Simulation summary

| Compound | Case | Functional | Remark | E_diss at 0 K [eV] |
|---|---|---|---|---|
| gas-phase dissociation CoCp(C2Me2)(CO)⁻ (rearranged) → Co(C2Me2)(CO) + Cp⁻ | C2Me2: 2-butyne | ωB97M-V//ωB97X-D3(BJ) | not checked against measurements; the double hybrid and the other functionals disagree | 2.12 |
| gas-phase dissociation YCp2H⁻ → YCp2⁻ + H | - | ωB97M-V//ωB97X-D3(BJ) | not checked against measurements; spin-contaminated | 3.12 |
| the gas-phase dissociation Mg(NHMe)(NEtMe)⁻ → Mg(NHMe) + NEtMe⁻ | - | ωB97M-V//ωB97X-D3(BJ) | not checked against measurements | 2.60 |